* Ba2LaSbO6 [C2/m]: r²SCAN magnetic moment per atom 0.00 μ_B/atom
* cesium chromium fluoride (CsCr2F6) [Imma]: r2SCAN+rVV10 energetic preference for ferromagnetism over the lowest-lying alternative ordering 4.8 meV per magnetic atom
* MnFe2O4 (Mn ferrite) [P2/m]: r2SCAN+U magnetic moment per atom 0.71 μ_B/atom [lab value: MnFe2O4 (spinel, Fd-3m): saturation moment per atom = 0.659 μB (polycrystal, 4.1 K, slowly cooled and annealed)]
* lanthanum nickel phosphide (LaNi5P3) [Cmcm]: r2SCAN+rVV10 density ρ 7.31 g cm⁻³, decomposition energy ΔE_d (compound minus competing phases) -75 meV per atom, E_coh per atom 5.26 eV atom⁻¹, N(E_F) 0.63 per eV per atom
* magnesium chromium fluoride (MgCrF6) [R-3]: G0W0@HSE06 G0W0/HSE06 lowest spin-allowed direct bandgap 5.32 eV, splitting between majority- and minority-spin conduction band edges in HSE06-based G0W0 1.24 eV, bandgap from single-shot GW on top of HSE06 5.17 eV, valence band edge spin splitting (HSE06+G0W0) 1.73 eV
* sodium nickel platinum phosphide (Na4NiPtP4) [C2/m]: r²SCAN atomic volume 20.1 Å³/atom
* Pd2Sb [P4/nmm], no spin: r²SCAN density ρ 10.32 g cm⁻³, E_coh per atom 3.98 eV atom⁻¹, N(E_F) 0.624 per eV per atom [lab value: Pd2Sb (naldrettite, Cmc21): density = 10.694 g/cm³ (calculated from X-ray cell)]
* K2MnCl6 (potassium hexachloromanganate(IV)) [Fm-3m]: r2SCAN+U+rVV10 density ρ 2.62 g cm⁻³, decomposition energy ΔE_d (compound minus competing phases) -38 meV per atom [lab value: density = 2.56 g/cm³ (K2PtCl6 type, powder, X-ray density)]
* L12 Cu3Au [Pm-3m]: r²SCAN magnetic moment per atom 0.00 μ_B/atom
* V2Cl5F [Fdd2]: r²SCAN E_form -1.89 eV atom⁻¹
* cadmium manganese telluride (CdMn3Te4) [I-42m]: r²SCAN atomic volume 32.4 Å³/atom
* BC6 [R-3m]: r²SCAN density ρ 3.33 g cm⁻³, decomposition energy ΔE_d (compound minus competing phases) 246 meV per atom, E_coh per atom 7.19 eV atom⁻¹, N(E_F) 0.11 per eV per atom
* calcium magnesium zinc phosphide (CaMg3Zn2P4) [P-3m1]: HSE theoretical smallest valence-to-conduction band separation at the same k-point 2.24 eV
* barium lanthanum bismuth oxide (Ba2LaBiO6) [R-3]: HSE theoretical bandgap energy 3.82 eV [lab value: Ba2LaBiO6 (phase not stated): optical gap = 1.77 eV (powder, square-root (indirect-type) extrapolation, diffuse reflectance)]
* cadmium nickel fluoride (Cd3Ni2F12) [R3]: r2SCAN+U (remark: the magnetic order is undecided) maximum on-site magnetic moment 1.75 Bohr magnetons, net magnetization 0.10 T, energetic preference for ferromagnetism over the lowest-lying alternative ordering 0.0 meV per magnetic atom
* rock-salt sodium bromide: GGA-PBE E_form -1.58 eV atom⁻¹ [lab value: formation enthalpy = -359.8 kJ/mol (B1, 298 K)]
* V2SCl2 [R3m]: HSE theoretical bandgap energy 3.66 eV
* cubic perovskite lanthanum cobalt oxide: r²SCAN maximum on-site magnetic moment 1.78 Bohr magnetons, net magnetization 0.42 T [lab value: LaCoO3 (phase not stated): saturation moment per atom = 0.14 μB (epitaxial film under tensile strain)]
* cobalt niobium germanide (Co2NbGe) [Fm-3m]: r²SCAN maximum on-site magnetic moment 1.42 Bohr magnetons, net magnetization 0.66 T, abs(P(E_F)) 85 %, energetic preference for ferromagnetism over the lowest-lying alternative ordering 32 meV per magnetic atom
* potassium gold antimonide (KAuSb) [P6_3/mmc]: r²SCAN atomic volume 32.0 Å³/atom
* Cs2AgSbF6 [Fm-3m]: r²SCAN magnetic moment per atom 0.00 μ_B/atom
* AgAlS2 (silver aluminium sulfide) [P3m1]: r²SCAN theoretical bandgap energy 2.33 eV [lab value: AgAlS2 (chalcopyrite, I-42d): band gap = 3.13 eV]
* NaGd3N2F4 [C2/m]: GGA-PBE E_form -2.69 eV atom⁻¹
* GdIr4Be [Cmmm]: r²SCAN E_form -0.57 eV atom⁻¹
* C5H3N2Cl5 [P1], element: Cl: r2SCAN+D4 electric field gradient V_zz at the Cl site 60.14 10²¹ V/m², asymmetry parameter of the electric field gradient at the chlorine site 0.01, C_Q(³⁵Cl) 118.81 MHz, ³⁵Cl NQR frequency 59.40 MHz
* magnesium nickel germanide (Mg6Ni16Ge7) [Fm-3m]: r²SCAN density ρ 7.08 g cm⁻³, decomposition energy ΔE_d (compound minus competing phases) -36 meV per atom, E_coh per atom 4.21 eV atom⁻¹, N(E_F) 0.65 per eV per atom
* Ga2SO2(SO4)2F2 [P1]: r2SCAN+rVV10 magnetic moment per atom 0.00 μ_B/atom
* Bi5Al3Br12 [R32]: r2SCAN+D4 E_form -0.87 eV atom⁻¹
* lithium osmium niobium oxide (Li2OsNbO6) [R3]: r²SCAN density ρ 6.37 g cm⁻³, E_coh per atom 5.60 eV atom⁻¹
* sodium chromium vanadium fluoride (NaCrVF6) [R3]: r2SCAN+U density ρ 3.43 g cm⁻³, decomposition energy ΔE_d (compound minus competing phases) 29 meV per atom
* OsO4 (osmium(VIII) oxide) [C2/c]: r²SCAN E_form -1.02 eV atom⁻¹ [lab value: formation enthalpy = -386 kJ/mol (298 K)]
* silver copper gold sulfide (Ag3Cu2Au3S4) [R-3m]: DD-r2SCANH with spin-orbit coupling theoretical bandgap energy 1.75 eV